Computed values

At the HSE06 at r2SCAN's lattice level, a hydrogen interstitial neighboring a hydrogen interstitial in zinc-blende CdTe (charge 0, D2d symmetry, local vibrational mode: the 2nd highest of 5, mainly a rattling of the whole H2 molecule, 2-fold degenerate) shows a harmonic wavenumber (64-site cell, one k-point) of 499 cm-1.
At the optB88-vdW//rev-vdW-DF2 level, the reaction SiCl2* → SiCl* + Cl* on Si-terminated Mo3Si(110) precovered with 14.8 Si per nm² (1.35 nm² cell) (remark: the same calculation in rev-vdW-DF2 missed its lab check on clean surfaces' barriers; the layer has a lower arrangement that the search missed) shows an energy of the transition state relative to the gas-phase reactant of -1.33 eV and an energy of the transition state less that on the clean surface, both relative to the gas of 0.56 eV.
At the harmonic transition-state theory on RPBE//rev-vdW-DF2 level, the reaction SiH2Cl2* → SiH2Cl* + Cl* on Si-terminated MnP-type RhSi(011) (axes b < a < c) precovered with 4.4 PF3 per nm² (1.58 nm² surface supercell) (remark: the reactant is unbound in this method, so this means little) shows a log10 of the forward rate constant in s⁻¹ (200 °C) of -16.0, a log10 of the forward rate constant in s⁻¹ (300 °C) of -11.2 and a log10 of the forward rate constant in s⁻¹ (400 °C) of -7.9.
At the harmonic transition-state theory on optB88-vdW//rev-vdW-DF2 level, the reaction CH2CC* → CHCC* + H* on Co/Si-terminated CoSi2(110) (remark: the same calculation in rev-vdW-DF2 missed its lab check on barriers) shows a log10 of the forward rate constant in s⁻¹ (200 °C) of 6.1, a log10 of the forward rate constant in s⁻¹ (300 °C) of 7.3, a log10 of the forward rate constant in s⁻¹ (400 °C) of 8.2 and a log10 of the backward rate constant in s⁻¹ (300 °C, per site at unit coverages) of 7.3.
At the DFT (r2SCAN) level, a Ga atom (neighbours O at 1.86, 1.90, 1.94, 2.05 and 2.07 Å; nearest metal Ga at 2.77 Å; 2.53 Å from the defect) at interstitial H (charge +1; as a hydroxyl; nearest metals Ga at 2.5 Å, In at 2.6 Å, In at 2.7 Å, Ga at 2.9 Å and Zn at 3.0 Å) in non-crystalline In–Ga–Zn oxide with [In]:[Ga]:[Zn] = 1:1:2 (remark: not checked against measurements; a learned potential made the glass; without the cell's charged background, about 0.2 eV higher per unit of positive charge; with the core hole its sign may differ) shows an initial-state Ga 1s binding-energy shift (relative to its element's mean in the defect-free film) of 0.32 eV and an initial-state Ga 1s binding-energy shift (relative to the same atom without the defect) of 0.28 eV.
At the r2SCAN ΔSCF level, a Zn atom (neighbours O at 1.95, 1.96, 2.01 and 2.06 Å; nearest metal Zn at 3.00 Å) in amorphous In-Ga-Zn oxide (In:Ga:Zn = 1:2:1) (defect-free, quenched sample 8) (remark: not checked against measurements; a learned potential made the glass) shows a core-level Zn 2p binding-energy shift (relative to its element's mean in the defect-free film) of 0.19 eV.
According to HSE06-D3(BJ)//r2SCAN+rVV10, the etch step *GaF2 + HF(g) → *GaF2-F + H (on 1 P), where F is shared with Ga (HF splitting its H-F bond; once the site has reacted with 2 HF) on bare GaP(110) (1.25 nm² cell) (remark: not checked against measurements) has an adsorption energy before reaction (negative if bound) of -0.75 eV and a reaction energy (from the separated reactants to the product) of -0.74 eV.
At the PBE0-D3(BJ)/SMD//B3LYP-D4 level, the aqueous cleavage of the Si-O bond of Si(CH3)2-O in the ring Si(CH3)2O(SiH2O) (a cluster model of a low-k organosilicate) by F⁻ (microsolvated by 3 extra waters, 1 mol/L etchant, associative route) (remark: this method missed its lab check; the change with temperature is unreliable) shows a log10 of the Eyring rate per bond in s⁻¹ (80 °C, 1 mol/L of etchant) of 5.4.
According to HSE06 (partly with r2SCAN force constants) + T-matrix and Boltzmann transport, an aluminum interstitial in BN in F-43m, #216 (N_defect = 1e20 cm^-3, charge state +1, free-carrier scattering omitted) (remark: the same calculation in r2SCAN missed its lab check on dopants that give free carriers; the defect's scattering is probably a little low; from a small supercell, whose images affect the defect strongly) has a mean phonon-defect scattering rate from the force-constant change alone (3 THz) of 3.9 ns⁻¹, a mean phonon-defect scattering rate from the force-constant change alone (4 THz) of 20 ns⁻¹, a mean phonon-defect scattering rate from the force-constant change alone (6 THz) of 480 ns⁻¹, a mean phonon-defect scattering rate from the force-constant change alone (8 THz) of 290 ns⁻¹, a mean phonon-defect scattering rate from the force-constant change alone (12 THz) of 170 ns⁻¹ and a mean phonon-defect scattering rate from the force-constant change alone (16 THz) of 220 ns⁻¹.
According to r2SCAN + one-dimensional multiphonon theory with HSE06 coupling, nitrogen replacing oxygen neighboring a gallium-site vacancy in beta-Ga2O3 in C2/m, #12 (4 O around the Ga site (mean 1.84 Å) and 3 Ga around the O site (mean 1.87 Å), M = 2 μ_B for charge 0, 1 μ_B for charge -1) (remark: one charge is never the lowest (negative U); the host also self-traps holes; from an extrapolated curve; other routes probably dominate; near or past the s-wave limit, so it only shows fast capture; such values missed their lab check badly, and real capture can be far faster) has a direct multiphonon capture cross-section at 300 K (hole capture at charge -1) of 1.3e-14 cm².
At the rev-vdW-DF2 level, the band of the antisymmetric Al-C stretch of CH3 bonded to Al (the lower in wavenumber of 2 such; 2 modes per cell) at the reacting site after the step O-SiMe3* + Al2Me6 → O-Al2Me5* + SiMe4 (earlier: SiMe3(NMe2) binds at O-H and loses NMe2 as HNMe2) on hydroxyl-terminated α-Al2O3(0001) (15.3 μ-OH/nm²) (1.4 nm² supercell) (remark: such values missed their lab check in r2SCAN+rVV10; the product may have lower forms; less sure, as it couples to atoms that were held) shows a harmonic wavenumber (intensity-weighted mean) of 578 cm-1.
At the DFT (r2SCAN) level, C bound to the Si vacancy in Ti5Si3 in P63/mcm, #193 (C coordination: 6 Ti, incl. E_f(V_Si) vs. elemental Si, C source: CH4, H2 released) (remark: not checked against measurements) shows a solution energy (without zero-point energy) of 3.13 eV and a solution energy (with zero-point energy) of 2.56 eV.
At the RPBE on rescaled r2SCAN geometries level, cleavage through a sheet of Mn on Ti sites in the (100) plane of TiN in Fm-3m (2.79 Mn per nm² or 1 per 4 primitive cells of the plane, neutral cell, cut between atomic planes 2.12 Å apart, with Ti and N outermost on both sides) (remark: not checked against measurements) shows a change in the rigid work of separation per Mn atom (from the pure crystal's) of -0.58 eV, a peak traction (in rigid separation, estimated at r2SCAN's peak opening) of 24.3 GPa and a relative change in the peak traction (from the pure crystal's, estimated at r2SCAN's peak opening) of -9.8 %.
At the hybrid DFT (HSE06) level, lithium replacing zinc neighboring tungsten replacing indium in InGaZnO4 in P2/m, #10 (Ga and Zn ordered in rows, charge 0, spin 1, on the In site with 6 O at a mean 2.19 Å, about C1 symmetry) (remark: sensitive to the k-mesh) shows a net spin on all the Ga atoms of 0.01 electrons, a net spin on all the In atoms of 0.07 electrons, a net spin on all the Li atoms of 0.00 electrons, a net spin on all the O atoms of 0.38 electrons, a net spin on all the W atoms of 1.53 electrons and a net spin on all the Zn atoms of 0.01 electrons.
At the DFT (r2SCAN) level, an O vacancy holding one H (charge 0; with one electron trapped on metals) in amorphous In-Ga-Zn oxide (In:Ga:Zn = 10:1:1) (remark: not checked against measurements; a learned potential made the glass; such forms are almost never the stable ones; most sites may ionize in a larger cell; some sites have a separate and much higher structure than the next lower charge's) shows a standard deviation of the whole ESR pattern from In, Ga and H hyperfine splittings (mean over 6 sites) of 482.9 mT, a standard deviation of the whole ESR pattern from In, Ga and H hyperfine splittings (lowest of 6 sites) of 258.0 mT, a standard deviation of the whole ESR pattern from In, Ga and H hyperfine splittings (highest of 6 sites) of 688.2 mT and a scatter (1σ) of the standard deviation of the whole ESR pattern from In, Ga and H hyperfine splittings (over 6 sites) of 166.8 mT.
According to HISS, an O vacancy near the interface of orthorhombic HfO2(100) on amorphous SiO2 (5.8 Å into the orthorhombic HfO2 from interface 1, total charge 0, reaction: among the atoms of the O vacancy + H2, a step that breaks Hf-H and forms Hf-H and Hf-H) (remark: one path at one site in one model; a more direct path may be much lower; a doubtful saddle; no saddle lies above both ends; not checked against measurements) has a reverse barrier of 0.92 eV.
According to rev-vdW-DF2//r2SCAN+rVV10, the etch step (*N)2SiF2 + CHF3(g) → (*N)SiF3 + *N(CHF2) (CHF3 breaking the Si-N back bond; once the site has reacted with 1 HF; the site also has a dative bond to *NH2) on F/NH-terminated β-Si3N4(0001) (6.0 F/nm², 6.0 NH/nm²) (1.50 nm² supercell) (remark: not checked against measurements; other bonds change too) has a reaction energy (from the separated reactants to the product, at the best site found) of 0.20 eV.
According to r2SCAN+rVV10, the etch step *Ga + *NH2 + HBr(g) → *Ga-Br + NH3(g) (HBr turning NH2 into NH3; once the site has reacted with 1 HBr) on OH/H-terminated GaN(10-10) (one OH per surface Ga, one H per surface N) (0.99 nm² supercell) (remark: other bonds change too) has a zero-point correction to the reaction energy (from the separated reactants to the separated products) of 0.04 eV.
According to optB88-vdW//rev-vdW-DF2, CH3C(CH)(O)O adsorbed on Ir(100) (remark: the same calculation in rev-vdW-DF2 missed its lab check) has a formation energy (against CH4(g), H2O(g) and H2(g)) of 2.75 eV.
At the transition-state theory with Eckart tunneling on r2SCAN-D4//ωB97X-D3(BJ) level, the gas-phase ligand exchange WO(CH3)3Cl + Al(CH3)3 → WO(CH3)4 + Al(CH3)2Cl (remark: not checked against measurements; overstated, as the saddle lies below the reactants) shows a log10 of the rate constant in cm³ molecule⁻¹ s⁻¹ (100 °C, high-pressure limit) of -11.7, a log10 of the rate constant in cm³ molecule⁻¹ s⁻¹ (200 °C, high-pressure limit) of -12.7, a log10 of the rate constant in cm³ molecule⁻¹ s⁻¹ (300 °C, high-pressure limit) of -13.3 and a log10 of the rate constant in cm³ molecule⁻¹ s⁻¹ (400 °C, high-pressure limit) of -13.7.
According to r2SCAN+rVV10, a shorted capacitor of polar (Pca21) HfO2 (001) between Mo(110) electrodes (8 cation planes thick, bcc Mo strained to fit the film, abrupt single-domain model, polarization counted from cubic fluorite, with 1 O added for each outermost cation at its top interface, polarized away from the top interface, at the interface that the polarization points toward) (remark: not checked against measurements) has a distance from the film's outermost cations to the electrode's first plane of 2.59 Å, a buckling of the electrode's first plane of 0.37 Å, a Bader charge of the nearer half of the electrode of -0.24 e/nm², a mean Bader charge of the film's outermost O of -1.26 e and a greatest height of the film's O beyond its outermost cations of 0.87 Å.
At the r2SCAN ΔSCF on r2SCAN+rVV10 geometries level, a surface W atom (bonded to 10 W, and to Cl of the adsorbate; level with the adsorbate-free surface's top heavy atom; one of 2 alike) beside reacted SiH3Cl (split into SiH3 (on W) and Cl (on W)) on bare W(110) (coverage 0.88 per nm²) (remark: its lab check passed, but had no case like this; other products may be lower) shows a core-level W 4f7/2 binding energy (from the Fermi level, calibrated to one measured line) of 31.23 eV, a core-level W 4f7/2 binding-energy shift (relative to the substrate's own line) of -0.16 eV, an initial-state part of the W 4f7/2 shift (relative to the substrate's own line) of -0.01 eV and a final-state (screening) part of the W 4f7/2 shift (relative to the substrate's own line) of -0.15 eV.
According to harmonic transition-state theory on RPBE//rev-vdW-DF2, the reaction Ru(C6H6)(tmm)* → Ru(C6H6)* + tmm* on Ru(0001) precovered with 10.1 O per nm² (1.59 nm² cell, tmm: trimethylenemethane) (remark: the path may rise further; only an estimate, as no saddle converged; may be too fast, as any rise to the separated fragments isn't counted; the reactant is unbound in this method, so this means little) has a log10 of the forward rate constant in s⁻¹ (200 °C) of 6.6, a log10 of the forward rate constant in s⁻¹ (300 °C) of 7.6 and a log10 of the forward rate constant in s⁻¹ (400 °C) of 8.3.
At the DD-PBE0 on HSE06 geometries level, silver replacing zinc neighboring nitrogen replacing oxygen in wurtzite ZnO in P63mc, #186 (charge +3, spin 1/2, about Cs symmetry, nucleus: Zn with 4 O at 1.91 to 2.00 Å, 4.39 Å from the atom with the most spin, mean of 2 alike) (remark: the isotropic part lacks core polarization) shows an isotropic ⁶⁷Zn hyperfine coupling a of 1.86 MHz and an axial ⁶⁷Zn hyperfine coupling b (A∥ = a + 2b) of 0.13 MHz.
According to hybrid DFT (HSE06), fluorine replacing oxygen neighboring lanthanum replacing hafnium in HfO2 in Pca21, #29 (charge +1, spin 1/2, on the O site with 3 Hf at a mean 2.10 Å, about C1 symmetry, nucleus: Hf with 7 O at 2.02 to 2.26 Å, 2.1 Å from the atom with the most spin) (remark: a lower, rearranged state exists; the electron may be partly the host's own) has a net spin on the atom (in its Voronoi cell) of -0.012 electrons, a net s spin on the atom (in its PAW sphere) of -0.001 electrons and a net d spin on the atom (in its PAW sphere) of -0.012 electrons.
According to transition-state theory with Eckart tunneling on ωB97M-V//ωB97X-D3(BJ), ZrF4 + SiH(CH3)3 → ZrHF3 + SiF(CH3)3 (gas-phase ligand exchange) (remark: not checked against measurements) has a log10 of the reaction probability per collision (100 °C, high-pressure limit) of -16.1, a log10 of the reaction probability per collision (200 °C, high-pressure limit) of -13.7, a log10 of the reaction probability per collision (300 °C, high-pressure limit) of -12.2 and a log10 of the reaction probability per collision (400 °C, high-pressure limit) of -11.2.
At the DFT (PBEsol) level, an A-step kink (close-packed edge, square microfacet) on (111) terraces of Rh in Fm-3m, #225 (unreconstructed kinked (659) surface with 8.8 Å terraces and a kink every 9.3 Å, mean over Rh sites with CN = 9 (r_cut = 3.20 Å)) shows an outward displacement from the bulk site (normal to the vicinal surface) of -0.07 Å, a mean change in its bond lengths from the bulk of -0.9 % and a centre of its occupied d states (relative to the Fermi level) of -2.61 eV.
According to RPBE//rev-vdW-DF2, the conversion of RuCl4* + Al* to RuCl3* + AlCl* over RuAl(110) with a mixed Al–Ru termination has an activation barrier from the separately adsorbed reactants of 0.80 eV.
At the r2SCAN+rVV10 level, scandium replacing germanium in Ge4Se3S in P-1, #2 (ordered alloy, Wyckoff 2i, site coordination 1 S + 2 Se, d_avg = 2.53 Å) shows a distance from the Sc atom to its nearest neighbour, S (charge +1) of 2.53 Å and a displacement of the Sc atom from the lattice site (charge +1) of 0.33 Å.
According to ωB97M-V//r2SCAN+rVV10, the reaction O-H* + Si2Cl6 → O-Si(SiCl3)Cl2* + HCl (first ligand exchange; SiCl3 = trichlorosilyl) on hydroxylated bixbyite Y2O3(111), with 3.1 bridging OH per nm² (1.94 nm² cell) (remark: not checked against measurements) has an adsorption energy before reaction (negative if bound) of -2.78 eV and a reaction energy (from the separated reactants to the separated products, at the best site found) of -1.36 eV.
According to optB86b-vdW on r2SCAN geometries, In on Zr's site in ZrSi2 in Cmcm (remark: not checked against measurements) has a solution energy (against bulk In and bulk Zr) of 5.07 eV.
According to ωB97M-V/SMD//B3LYP-D4, the aqueous PAA + HF oxidation of the Ge–Si bond of GeH2(OH)–SiH3, a SiGe cluster model (multi-step oxidation pathway, 3 extra explicit waters, 1 mol L⁻¹ pre-associated etchant) (remark: this method missed its lab check; ωB97M-V's barriers for Ge and SiGe are far above those from measured etch rates) has a Gibbs energy barrier at 25 °C (largest rise from the reactants or any minimum reached first) of 86.4 kJ/mol and a log10 of the Eyring rate per bond in s⁻¹ (25 °C, 1 mol/L of preassociated etchant) of -2.3.